Simulation summary

[r2SCAN+rVV10] 4-atom manganese nucleus on the clean TiN(100) surface, unreacted adsorbed state (remark: this method missed its lab check): energy of the heaped or upright form less the flat-lying form = 0.57 eV